First-principles data

According to PBEsol, N,H-codoped polar orthorhombic HfO$_2$ (Pca2_1) with N on 1.56% and H on 1.56% of the anion sites (stress-free, Hf32O62NH cell, single domain, axis 1 the long one and 3 along the polarization as counted from fluorite) (remark: not checked against measurements) has a piezoelectric constant d33 of -1.5 pm/V, a piezoelectric constant d31 of -2.4 pm/V, a piezoelectric constant d32 of -2.0 pm/V, a piezoelectric constant d15 of -2.3 pm/V, a piezoelectric constant d24 of 7.2 pm/V and a piezoelectric constant d33,f of a clamped film (along c) of -2.95 pm/V.